r2SCAN+rVV10 predicts that the band of the antisymmetric Si-N stretch of NH2 bonded to two Si (mixed with the bend of NH bonded to two Si; 2 modes per cell) at the reacting site after the step N-MoF5* + NH3 → N-MoF4(NH2)* + HF (earlier: MoF6 binds at N-H and loses F as HF; one surface proton had also moved) on β-Si₃N₄(0001) functionalized with NH₂ at 6.0/nm² and NH at 6.0/nm² (slab model with a cell area of 1.5 nm²) (remark: such values missed their lab check in r2SCAN+rVV10; the product may have lower forms; less sure, as it couples to atoms that were held) has a harmonic frequency ω of the band's lowest-frequency mode of 723 1/cm, a harmonic wavenumber of the highest mode in the band of 736 1/cm, a band position in the harmonic approximation with the electric vector perpendicular to the surface of 726 1/cm and an IR frequency in the harmonic approximation, with the E-field along the surface of 735 1/cm.
LC-ωPBE-D3(BJ)/SMD//B3LYP-D4 gives acid hydrolysis of the Si–O bond in the SiO₂ cluster model Si(OH)₃-OSi(OSiH₃)₃ by aqueous H₃O⁺ (3 additional explicit H₂O, etchant at 1 mol L⁻¹, associative reaction path) (remark: this method missed its lab check; probably too high, as the hydronium must stay beside the bond) a ΔG(separated reactants → reactant complex) at 25 °C of 33.0 kJ/mol, a relative Gibbs energy of TS1 (Si-O bond forming and H transfer, 25 °C, separated reactants taken as zero) of 87.4 kJ/mol, a ΔG(separated reactants → intermediate adduct) at 25 °C of 84.4 kJ/mol, a ΔG(separated reactants → TS2) for Si–O bond cleavage with transfer of hydrogen at 25 °C of 87.3 kJ/mol and a Gibbs free energy of the product complex relative to the separated reactants at 25 °C of 58.9 kJ/mol.
PBE0-D3(BJ)/SMD//B3LYP-D4 predicts that Al–O bond cleavage in AlF₂(H₂O)-OAl(OH)₂(H₂O) (a cluster model of Al₂O₃) by HF₂⁻ in aqueous solution (explicit solvation by 3 further H2O, 1 mol dm⁻³ etchant, mechanism in which the metal first coordinates the new ligand) (remark: this method missed its lab check; includes the metal's uptake of water; the metal may hold too few waters; forms with a further bridge, which can be much lower, were left out) has a Gibbs free energy of the product complex relative to the separated reactants at 25 °C of -43.5 kJ/mol.
HISS gives H_int in a-InGaSnZnO, In:Ga:Sn:Zn = 2:1:1:2 (averaged over sites) (remark: a learned potential made the glass; not checked against measurements; some of its traps are shallow in r2SCAN, and may ionise in a larger cell) a reaction energy ΔE for converting the hydride to OH beside two trapped electrons in the -1 charge state of -0.35 eV.
ωB97M-V/SMD//B3LYP-D4 predicts that the second transition state in the aqueous cleavage of the Si-Si bond of SiH₂(SiH₃)-SiH₃ (a cluster model of silicon) by OH⁻ (4 further explicit waters, etchant at 1 mol/L, associative path; at this point: Si-Si breaks) has a WBI(Si–Si_leaving) of 0.05, an intrinsic atomic orbital partial charge on the central silicon atom of 0.83 e and an IAO partial charge of the leaving silicon atom of -0.29 e.
RPBE//rev-vdW-DF2 gives single O atom on the Ru(0001) surface bearing 3.1 MeC(NMe)2 per nm² (1.59 nm² cell, Me-amd: N,N'-dimethylacetamidinate) (remark: the same calculation in rev-vdW-DF2 missed its lab check on clean surfaces) a formation energy ΔEf with respect to gaseous H₂O and H₂ of -0.01 eV.
r2SCAN+rVV10 gives the band of the twist of BH2 bonded to Si and Sn (mixed with the bend of SiH bonded to B, two Si and Sn; one mode per cell) at the reacting site after the step BH3(g) → BH2* + H* (at the two atoms of one dimer (bare Si and bare Sn)) on bare Si(001)-2×1 (slab model with a cell area of 2.4 nm²) (remark: the product may have lower forms) a vibrational frequency in the harmonic approximation of 659 1/cm and a harmonic frequency ω of the deuterated analog (D for H) of 494 1/cm.
DFT (PBEsol) predicts that the band of the O-H stretch of OH bonded to Si (2 modes per cell) at the reacting site before the step O-H* + SiMe3(OEt) → O-SiMe2(OEt)* + CH4 on a-SiO₂ with 4.1 surface OH sites per nm² (slab model with a cell area of 1.5 nm²) (remark: not checked against measurements; one small patch, and a learned potential made the glass) has an IR band intensity per simulation cell (electric field along the surface normal) of 67 km/mol.
HSE06-D3(BJ)//r2SCAN+rVV10 gives the etch step (*C)3CH + NF2(g) → (*C)3C• + NHF2(g) (NF2• taking H) on diamond(111) fully capped with H (one H per top C, 1.0 ML) (lateral cell size: 0.88 nm²) (remark: its k-points omit Γ, so the gap may be too wide) a calculated band gap of the thin slab before the reaction step, including surface states of 3.75 eV, a slab HOMO energy vs. vacuum before the reaction step of -4.41 eV, a vacuum-aligned LUMO level of the starting slab of -0.66 eV, a calculated HOMO–LUMO gap of the thin slab at the transition state, including surface states of 1.85 eV, a calculated band gap Eg of the thin slab after reaction (surface states included, any gas-phase product removed) of 3.02 eV and a vacuum-referenced energy of the slab's highest occupied state after reaction and desorption of any volatile product of -4.52 eV.
DFT (r2SCAN) gives a near-interface O interstitial at Al₂O₃ on Al₀.₂₅Ga₀.₇₅N(0001) (5.9 Å into the Al0.25Ga0.75N from interface 1, the Ga face, (0001), of Al0.25Ga0.75N against Al2O3, bonded to 1 Al + 3 Ga at charge +2, bonded to 1 Al + 2 Ga at charge -2, Fermi level at the VBM of Al0.25Ga0.75N, against O2 molecules) (remark: one site in one model; includes a wider rearrangement of the stack; the defect moves or rebonds away from this site; not checked against measurements) an E_f (q = +2) of -0.89 eV and an E_f (q = +1) of 0.19 eV.
r2SCAN+rVV10 predicts that the reaction (O)2Al(OiPr)* + H2O → (O)2Al(OH)* + iPrOH (co-reactant's ligand exchange; following O-H* + AlMe2(OiPr) → O-AlMe(OiPr)* + CH4 and then O-H* + O-AlMe(OiPr)* → (O)2Al(OiPr)* + CH4; the grafted Al is bonded to two O and one OH of the surface) on hydroxyl-covered α-Al₂O₃(0001) surface bearing 15.3 bridging OH groups nm⁻² (1.37 nm² simulation cell) has a Bader charge on the reacting Al atom in the transition state of 2.59 e and a Bader charge on the reacting H atom in the transition state of 0.63 e.
r2SCAN-D4 on a saddle from the learned potential OrbMol-v2 predicts that gas-phase ligand exchange between Mo(CH₂CHCH₂)₄ and AlH₃ to form MoH(CH₂CHCH₂)₃ and AlH₂(CH₂CHCH₂) (remark: not checked against measurements; DFT didn't confirm this saddle) has a transition-state energy without ZPE or thermal corrections vs. the free reactants (singlet route, step 2 of 2) of -44.2 kJ/mol.